We ran r2SCAN+rVV10 on the (110) facet of monoclinic Zr3Ni2Si4 [C2/m] (10.8 Å thick layer) and found that its density of states within about 0.2 eV of the Fermi level is 0.371 states/eV per atom.
We ran r2SCAN on the (100) facet of tetragonal BaCaTe4 [P4/nbm] (10.3 Å thick layer) and found that its calculated band gap is 1.27 eV.
We ran HSE12 on orthorhombic TaPdTe5 [Cmcm] and found that its density of states within about 0.4 eV of the Fermi level is 0.219 states/eV per atom.
We ran r2SCAN on a neutral Au-site vacancy in rhombohedral BaMgAuZn [R3m] (32-atom host supercell, chemical potentials taken from the elemental phases) and found that its formation energy is 1.95 eV.
When Co substituting for Ti in TiS3 [P21/m] (12.5% Co) is calculated with r2SCAN, the net spin moment of the cell is 1 μB and the largest spin moment on one atom is 1.177 μB.
We ran optB86b-vdW on a neutral Te-site vacancy (site 3 of 3) in trigonal NbW3S5Te3 [P3m1] (36-atom simulation cell) and found that its density of states within about 0.4 eV of the Fermi level is 0.197 states/eV per atom.
We ran r2SCAN on Pb substituting for Ir in Sc6IrTe2 [P31m] (1 in 6) and found that its lattice constant a is 7.752 Å, its lattice constant c is 3.869 Å, its mean distance from the doped site to its 9 nearest neighbours is 2.948 Å and its change in volume per atom is 1.108 %.
We ran PBEsol on the (311) surface of Co3Si [Pm-3m] (10.4 Å film) and found that its work function is 4.62 eV.
We ran PBEsol on the (110) surface of Fe4Pt5 [I4/mmm] (17.0 Å film) and found that its work function is 5.01 eV.
When a neutral Cu interstitial defect in tetragonal GaAl4Sb5 [I-4] (30-atom simulation cell) is calculated with PBEsol, the largest shift of a host atom is 0.023 Å.
When the (110) surface of AgCu7 [P4/mmm] (5.5 Å film) is calculated with PBEsol, the calculated band gap is 0.00 eV.
We ran r2SCAN on a neutral Au-on-Mg antisite in SrMg2ScAu4 [R-3m] (32-atom cell, from the pure elements) and found that its formation energy is 0.28 eV.